## LaHgGa in P63/mmc
DFT-HSE06 results
formation enthalpy: -0.66 eV/atom

## Ru3CoNiAl5 in P4mm
DFT-PBEsol results
formation enthalpy: -0.65 eV/atom

## CoPd in R-3m, external pressure of 10 GPa
r2SCAN+SOC results
DOS within ~0.2 eV of EF: 0.986 states/eV per atom
largest atomic spin magnetic moment: 2.051 μB
maximum absolute site-resolved orbital moment m_orb: 0.094 μB
measured: CoPd (phase not stated) at ambient pressure: ordered moment = 2 μB (for Co, neutron diffraction)

## Na4In4As3P in P1
DFT-HSE06 results
calculated Eg^dir: 0.965 eV
hole conductivity effective mass (directional harmonic mean): 0.453 m0

## TaNb3As2P2 in C2, +3% biaxial strain in the (001) plane
DFT-PBEsol results
DOS within ~0.2 eV of EF: 0.173 states/eV per atom
strain energy per atom: 36.28 meV/atom
average in-plane stress (tensile positive): 11.33 GPa

## TiV5Mo2 in I4/mmm
DFT-r2SCAN results
average volume per atom: 14.2 Å³ per atom

## ordered Fe3Sn0.5Si0.5 in R-3m
SevenNet-l3i5 (machine-learned potential) results
min. optical phonon freq. at Γ (imag. as negative): 97.55 cm^-1

## BeZn3Se4 in P-43m, uniaxial [001] strain of -1.5%
DD-r2SCANH results
calculated band-gap energy: 3.35 eV

## ordered Si0.5Sn0.5 in P63/mmc
DFT (LDA) results
formation enthalpy: 0.32 eV/atom

## Ti6C in P-31m
DFT-HSE06 results
average volume per atom: 15.6 Å³ per atom

## Pb2ScBiO6 in R-3, uniaxial [0001] strain of -0.75%
DFT-r2SCAN results
strain energy per atom: 0.276 meV/atom
σ (uniaxial, tension positive): -1.129 GPa

## rhombohedral dysprosium oxyfluoride
HISS results
magnetization M: 1.67 μ_B/atom